Simulation summary

Compound & System & Functional & Remark & Result \\
\hline
AlN(10-10) terminated by Al–NH2 and N–H groups (one per surface Al and N, respectively) & reaction N-H* + GaMe3 → N-GaMe2* + CH4 (first ligand exchange), 0.93 nm² cell & RPBE//r2SCAN+rVV10 & r2SCAN+rVV10 missed its lab check on barriers & activation energy from the adsorbed state 1.24 eV; TS energy relative to isolated reactants 1.47 eV; reverse energy barrier from the product state before desorption 1.43 eV \\
otherwise H-terminated Si(001)-(2×1) with rebonded SB steps & reaction AsH2C(CH3)3(g) → AsHC(CH3)3* + H* (dissociative adsorption) at two neighbouring rebonded atoms at a step's foot (bare Si and bare Si), 4.73 nm² cell & r2SCAN+rVV10 & this method missed its lab check on barriers; a lower path may exist & activation energy from the adsorbed state 0.07 eV; ETS relative to separated reactants -1.20 eV; ΔE‡_rev 1.73 eV \\